{"formula": "Bi2TeS5", "sg": "Cmcm", "xc": "r2SCAN+rVV10", "calculated VBM–CBM gap [eV]": 0.4}
{"formula": "Ti₃Mn₂Rh(001) surface", "sg": "P4/mmm", "xc": "DFT-r2SCAN", "γ_surf [J/m2]": 1.8}